Simulation summary

Q: What does DFT (r2SCAN) give for In1 N2 S1 Y4 (P6̄m2, No. 187)?
A: The interband ε2 (3 eV) is 4.4 and the interband ε2 (5 eV) is 6.1.

Q: What does DFT (r2SCAN) give for Ge6 Tm4 Zn5 (Cmc2₁, No. 36)?
A: The interband ε2 (3 eV) is 22 and the interband ε2 (5 eV) is 9.1.

Task: estimate the DFT (r2SCAN) result for Hf2 Pd2 Zr1 (P4/mbm, No. 127).
Answer: interband ε2 (3 eV) 7.8 and interband ε2 (5 eV) 9.9

Q: What does DFT (r2SCAN) give for As1 Ni9 V2 (P4/mmm, No. 123)?
A: The interband ε2 (3 eV) is 19 and the interband ε2 (5 eV) is 7.1.

Q: What does DFT (r2SCAN) give for Pb5 Sc6 (Ibam, No. 72)?
A: The interband ε2 (0.5 eV) is 36, the interband ε2 (0.75 eV) is 40, the interband ε2 (1 eV) is 31, the interband ε2 (1.25 eV) is 26, the interband ε2 (1.5 eV) is 25 and the interband ε2 (2 eV) is 21.

Task: estimate the DFT (r2SCAN) result for Ca2 Ga1 Ge3 Pd4 (P4̄m2, No. 115).
Answer: interband ε2 (0.5 eV) 82, interband ε2 (0.75 eV) 54, interband ε2 (1 eV) 30, interband ε2 (1.25 eV) 24, interband ε2 (1.5 eV) 18 and interband ε2 (2 eV) 11

Task: estimate the DFT (r2SCAN) result for Ba2 Ga1 Pd6 Sn1 (C2/m, No. 12).
Answer: interband ε2 (0.5 eV) 39, interband ε2 (0.75 eV) 30, interband ε2 (1 eV) 21, interband ε2 (1.25 eV) 19, interband ε2 (1.5 eV) 18 and interband ε2 (2 eV) 18

Q: What does DFT (r2SCAN) give for Sc6RhIr5 (Cmmm)?
A: The interband ε2 (3 eV) is 6.4 and the interband ε2 (5 eV) is 20.